Calculations on ScInN2 (space group P-4m2) with DFT (r2SCAN) yield a hole mass (harmonic mean over directions) of 1.121 m_e.
Calculations on La2TaNbSe8 (space group No. 5) with DFT (r2SCAN) yield a hole mass (harmonic mean over directions) of 0.338 m_e.
With DFT (PBEsol), we obtain for Mg5S4Se (space group No. 12) (remark: doubtful) a hole mass (harmonic mean over directions) of 0.685 m_e.
With DFT (PBEsol), we obtain for Pt2AsP3 (space group No. 4) a hole mass (harmonic mean over directions) of 0.207 m_e, a shear modulus (Hill average) of 115.8 GPa, a Young's modulus (Hill average) of 287.4 GPa, a highest zone-centre vibration of the computed cell of 467.9 cm⁻¹, a Poisson's ratio (Hill average) of 0.241 and a longitudinal speed of sound in a polycrystal of 5.926 km/s.
Calculations on LiSr2AgO4 (space group P4/mmm) with SG4 (remark: doubtful) yield a hole mass (harmonic mean over directions) of 0.966 m_e.
With DFT (PBEsol), we obtain for Tl2FBr (space group No. 166) a hole mass (harmonic mean over directions) of 0.306 m_e, a shear modulus (Hill average) of 7.66 GPa, a Young's modulus (Hill average) of 21.14 GPa, an elastic constant C11 of 38.92 GPa and an elastic constant C12 of 24.83 GPa.
Calculations on Ca2LaNbO6 (space group No. 148) with DFT (r2SCAN) yield a hole mass (harmonic mean over directions) of 2.925 m_e.
Calculations on HfZrGe2O8 (space group No. 65) with DFT (PBEsol) yield a hole mass (harmonic mean over directions) of 1.703 m_e, a shear modulus (Hill average) of 110.8 GPa, a Young's modulus (Hill average) of 284.9 GPa, a Poisson's ratio (Hill average) of 0.285 and a longitudinal speed of sound in a polycrystal of 7.367 km/s.
With DFT (r2SCAN), we obtain for BaGaAlTe4 (space group No. 125) a hole mass (harmonic mean over directions) of 0.662 m_e.
Calculations on CdB2O4 (space group No. 66) with r2SCAN+D3(BJ) (remark: doubtful) yield a hole mass (harmonic mean over directions) of 1.699 m_e.
With r2SCAN+D3(BJ), we obtain for Mo4TeSSe6 (space group Cm) a hole mass (harmonic mean over directions) of 0.947 m_e, a highest zone-centre vibration of the computed cell of 409.4 cm⁻¹ and an energy of mixing from Mo2SSe3 and Mo2TeSe3 in the C2/m structure of 2.476 meV/atom.
Calculations on SrPb2Se3 (space group No. 164) with DFT (r2SCAN) yield a hole mass (harmonic mean over directions) of 0.281 m_e.
Calculations on Mg4GeS2O3 (space group No. 8) with DFT (PBEsol) yield a hole mass (harmonic mean over directions) of 0.801 m_e.
With r2SCAN+D3(BJ), we obtain for In3Ga5N8 (space group P3m1) a hole mass (harmonic mean over directions) of 0.457 m_e.
With DFT (LDA), we obtain for K2TlTaSe4 (space group I-42m) a hole mass (harmonic mean over directions) of 0.770 m_e.
With GLLB-SC, we obtain for Mg2SnGeAs4 (space group No. 82) a hole mass (harmonic mean over directions) of 0.232 m_e.